First-principles data

Calculations on TiRuBi2O6 (P4/mmm) with PBE yield a net spin moment of 0.03 Bohr magnetons per atom.
Calculations on FeMn2CSn (P4/mmm) (uniaxial strain ε = +3% along [100]) with PBE yield a net spin moment of 0.78 Bohr magnetons per atom.
Calculations on EuIr3Ge7 (R-3c) with PBE+U yield a net spin moment of 0.00 Bohr magnetons per atom.
With LAK, we obtain for Co7Nb4Ge6 (Im-3m) a net spin moment of 0.61 Bohr magnetons per atom.
With r2SCAN, we obtain for Mn2Sr4O7 (Cmce) a net spin moment of 0.00 Bohr magnetons per atom.
Calculations on MnN (Fm-3m) with PBEsol yield a net spin moment of 1.39 Bohr magnetons per atom.
With LDA, we obtain for ReMoTe4 (P-6m2) (at 3 GPa) (remark: doubtful) a net spin moment of 0.00 Bohr magnetons per atom.
With HSE06, we obtain for VNF (Cmmm) (fixed NbNF cell) a net spin moment of 0.33 Bohr magnetons per atom.
With PBE+D3(BJ), we obtain for 1T-VTe2 (P-3m1) (+3% uniaxial strain along [0001]) a net spin moment of 0.24 Bohr magnetons per atom.
With LDA, we obtain for europium(II) selenide (EuSe) (Fm-3m) a net spin moment of 3.46 Bohr magnetons per atom. As measured, it has a saturation moment per atom of 3.35 μB (NaCl type, 0 K, ferromagnetic state in applied field).
Calculations on α-chromium(III) oxide with r2SCAN0 yield a net spin moment of 0.00 Bohr magnetons per atom.
With PBE, we obtain for manganese disulfide (MnS2) (Pnnm) ((001) plane strained biaxially by +1.5%) a net spin moment of 0.00 Bohr magnetons per atom.
With PBE, we obtain for VHfS4 (C2/m) (moments aligned ferromagnetically) a net spin moment of 0.17 Bohr magnetons per atom.
Calculations on Ni3Co3In2C2 (P-4m2) with r2SCAN yield a net spin moment of 0.39 Bohr magnetons per atom.
Calculations on MnCo4Ni3 (P-4m2) (-0.8% biaxial strain in the (100) plane) with PBEsol yield a net spin moment of 1.34 Bohr magnetons per atom.
With r2SCAN, we obtain for CsTiSSe (Pmm2) a net spin moment of 0.25 Bohr magnetons per atom.
With r2SCAN, we obtain for Co4Fe5V (P4/mmm) (remark: doubtful) a net spin moment of 1.97 Bohr magnetons per atom.
Calculations on ZnFeO2 (P4mm) with HSE03 yield a net spin moment of 1.00 Bohr magnetons per atom.
Calculations on VInTe3 (P3m1) ((0001) plane strained biaxially by -1%) with LDA yield a net spin moment of 0.40 Bohr magnetons per atom.
With PBE, we obtain for TiFe3Co2 (Cmmm) (-3% biaxial strain in the (010) plane) (remark: doubtful) a net spin moment of 1.49 Bohr magnetons per atom.
Calculations on LaGd3O6 (P3m1) with PBE yield a net spin moment of 2.10 Bohr magnetons per atom.
With PBE, we obtain for VFePt3Ni3 (P-4m2) a net spin moment of 0.70 Bohr magnetons per atom.
With AM05, we obtain for RuTiSr2O6 (I4/m) (+1.6% (001) biaxial strain, out-of-plane dimension fixed) a net spin moment of 0.19 Bohr magnetons per atom.
Calculations on NiCr2S2O10 (P-1) with r2SCAN yield a net spin moment of 0.27 Bohr magnetons per atom.